compound & case & functional & remark & O 1s core ionization energy (relative to the vacuum level of the surface with no adsorbate, calibrated using one experimental peak) [eV] & E$_B$(O 1s) − E$_B$(substrate O 1s) [eV] \\
\hline
(101)-oriented α-cristobalite SiO$_2$ with a single-silanol surface concentration of 4.9 × 10¹⁴ cm⁻² & surface O atom (bonded to H and Si, and to Al of the adsorbate; 0.1 Å above the adsorbate-free surface's top heavy atom) beside intact adsorbed AlMe3, coverage 0.61 per nm² & HSE06 ΔSCF on r2SCAN+rVV10 geometries & its lab check passed, but had no case like this & 539.46 & 1.51 \\